Calculated properties

r²SCAN run on aluminum monoxide [Imm2] finished: volume = 14.5 Å³/atom
CHGNet 0.3.0+D3(BJ) (machine-learned potential) run on CuLiPb2S2F2 [P-4m2], under biaxial strain of -2.4% in the (001) plane finished: volume = 16.5 Å³/atom
HSE06 run on W4Mo3 [R-3m] finished: volume = 15.7 Å³/atom
PBEsol run on Pb3Sn2CdTe6 [C2/m] finished: volume = 31.3 Å³/atom
MACE-MPA-0 (machine-learned potential) run on Al6Ga2Mn [P-62m], [0001] axis strained uniaxially by +2% finished: volume = 15.5 Å³/atom
HSE06 run on Al4RhNi2 [R-3m] finished: volume = 13.4 Å³/atom
PBEsol run on SnAg2SbS4 [P2/m] finished: volume = 19.9 Å³/atom
optB88-vdW run on ZrTiS4 [P2/m], -3% biaxial strain in the (100) plane finished: volume = 20.4 Å³/atom